In₂CrNpO₈ [Cmmm, No. 65]
functional: DFT (r2SCAN)
mean electron mass: 26.00 m_e

CsLaTe2 [P63/mmc]
functional: r2SCAN+rVV10
mean electron mass: 0.59 m_e

RbKSrCl₄ [I4mm, No. 107]
functional: r2SCAN+rVV10
mean electron mass: 0.48 m_e

Rb₂Th(SH)₂S₂ [C2/m, No. 12]
functional: r2SCAN+rVV10
mean electron mass: 0.99 m_e

Ca₂Y₃Si₃O₁₃ [P6₃/m, No. 176]
functional: DFT (r2SCAN)
mean electron mass: 6.70 m_e

RbMn(CN)₃ [P2₁/c, No. 14]
functional: DFT (r2SCAN)
mean electron mass: 2.30 m_e

KLiHfO₃ [Cmcm, No. 63]
functional: DFT (r2SCAN)
mean electron mass: 0.87 m_e

ScGaCr₂O₆ [R3, No. 146]
functional: r2SCAN+U
mean electron mass: 2.10 m_e